Computed values

Calculations on Ca2CeAgS4 (P2/m) with MACE-MPA-0 (machine-learned potential) yield an isotropic shear modulus μ (Hill approximation) of 25.00 GPa, an E_Hill of 64.58 GPa, a polycrystalline Poisson's ratio ν (Hill average) of 0.292, a longitudinal wave speed cL in a polycrystal of 4.555 km/s, a transverse wave speed cT in a polycrystalline solid of 2.470 km/s and a Debye temperature from elastic wave velocities of 288.0 K. Calculations on Cl2 Cs2 F4 Hf1 (C2/m) with DFT (PBEsol) yield an isotropic shear modulus μ (Hill approximation) of 5.92 GPa, an E_Hill of 15.69 GPa, a longitudinal wave speed cL in a polycrystal of 2.271 km/s, a transverse wave speed cT in a polycrystalline solid of 1.156 km/s and a Debye temperature from elastic wave velocities of 132.6 K. Calculations on Au1 Pd6 Pt1 (P4/mmm) with PET-OMat-S (machine-learned potential) yield an isotropic shear modulus μ (Hill approximation) of 35.94 GPa, an E_Hill of 100.7 GPa, a stiffness matrix element C11 of 188.7 GPa, a stiffness matrix element C12 of 160.8 GPa, a stiffness matrix element C13 of 156.9 GPa and a stiffness matrix element C33 of 191.4 GPa. Calculations on InAl5SbAs5 (Pmm2) with SevenNet-l3i5+D3(BJ) (machine-learned potential) yield an isotropic shear modulus μ (Hill approximation) of 25.98 GPa, an E_Hill of 68.84 GPa, a polycrystalline Poisson's ratio ν (Hill average) of 0.325, an empirical-model Hv of 3.923 GPa, a longitudinal wave speed cL in a polycrystal of 4.899 km/s and a transverse wave speed cT in a polycrystalline solid of 2.495 km/s. Experimentally, CdS (hexagonal, P63mc) has a shear modulus of 15 GPa (polycrystal, 293 K) and a Young's modulus of 42 GPa (polycrystal, 293 K). Calculations on cadmium sulfide (CdS) (R-3m) with PET-OMat-S+D3(BJ) (machine-learned potential) yield an isotropic shear modulus μ (Hill approximation) of 9.71 GPa, an E_Hill of 26.19 GPa, a stiffness matrix element C11 of 84.98 GPa, a stiffness matrix element C12 of 45.54 GPa, a stiffness matrix element C13 of 8.27 GPa and a stiffness matrix element C33 of 26.09 GPa. With PET-OMat-S (machine-learned potential), we obtain for Cr1 Sn3 (I4/mmm) an isotropic shear modulus μ (Hill approximation) of 10.02 GPa, an E_Hill of 28.31 GPa, a stiffness matrix element C11 of 69.20 GPa, a stiffness matrix element C12 of 46.65 GPa, a stiffness matrix element C13 of 44.79 GPa and a stiffness matrix element C33 of 76.12 GPa. Calculations on Ba1 La1 N5 Ti2 (P4/mmm) (keeping the BaLaTi2O5 lattice) with SevenNet-l3i5 (machine-learned potential) yield an isotropic shear modulus μ (Hill approximation) of 63.40 GPa, an E_Hill of 168.7 GPa, a stiffness matrix element C11 of 258.8 GPa, a stiffness matrix element C12 of 142.3 GPa, a stiffness matrix element C13 of 134.0 GPa and a stiffness matrix element C33 of 184.7 GPa. Calculations on LaAlO3 (P21/m) with DFT (PBEsol) yield an isotropic shear modulus μ (Hill approximation) of 59.73 GPa, an E_Hill of 154.6 GPa, a polycrystalline Poisson's ratio ν (Hill average) of 0.294, a longitudinal wave speed cL in a polycrystal of 6.323 km/s and a transverse wave speed cT in a polycrystalline solid of 3.416 km/s. With MACE-MPA-0 (machine-learned potential), we obtain for Ba1 Bi1 (P63/mmc) an isotropic shear modulus μ (Hill approximation) of 13.54 GPa, an E_Hill of 34.44 GPa, a stiffness matrix element C11 of 45.68 GPa, a stiffness matrix element C12 of 24.95 GPa, a stiffness matrix element C13 of 10.65 GPa and a stiffness matrix element C33 of 44.53 GPa. With PET-OMat-S (machine-learned potential), we obtain for Sc2CrPt9 (P4/mmm) an isotropic shear modulus μ (Hill approximation) of 86.81 GPa, an E_Hill of 226.6 GPa, a stiffness matrix element C11 of 270.7 GPa, a stiffness matrix element C12 of 157.1 GPa, a stiffness matrix element C13 of 152.8 GPa and a stiffness matrix element C33 of 276.0 GPa. Calculations on Mn1 Pd6 Ti1 (P4/mmm) with DFT (PBEsol) yield an isotropic shear modulus μ (Hill approximation) of 80.23 GPa, an E_Hill of 211.4 GPa, a stiffness matrix element C11 of 255.1 GPa, a stiffness matrix element C12 of 160.4 GPa, a stiffness matrix element C13 of 162.1 GPa and a stiffness matrix element C33 of 255.2 GPa. With PET-OMat-S (machine-learned potential), we obtain for Br5 Cl1 Cs2 Hf1 (I4mm) an isotropic shear modulus μ (Hill approximation) of 3.58 GPa, an E_Hill of 9.26 GPa, a stiffness matrix element C11 of 12.45 GPa, a stiffness matrix element C12 of 4.13 GPa, a stiffness matrix element C13 of 5.62 GPa and a stiffness matrix element C33 of 11.30 GPa.